{"formula": "La8Bi2Te4SeS", "sg": "C2/m", "xc": "r2SCAN+SOC", "calculated E_gap [eV]": 0.0}
{"formula": "intermetallic La4RhLi2In", "sg": "R-3m", "xc": "DFT-r2SCAN", "density ρ [g/cm3]": 5.943, "average nearest-neighbor distance [Å]": 3.089, "a [Å]": 5.415, "lattice constant c [Å]": 25.99, "avg. NN distance at the Li site (14 neighbors) [Å]": 3.549}